Computed values

r²SCAN+rVV10 gives CaRhSn2(0 2 1) (#63) a γ_surf of 1.0 J/m2.
r²SCAN+rVV10 predicts that AlB2-type VB2 (P6/mmm) has a density ρ of 5.20 g/cm³, a cohesive energy (E_coh) of 6.61 eV/atom and a DOS at the Fermi level of 0.392 per eV per atom. In the lab, VB2 (P6/mmm) shows a density of 5.1 g/cm³ (hexagonal, theoretical density) and a cohesive energy of 6.43 eV per atom (hexagonal, atomization energy from thermochemical data at 298 K).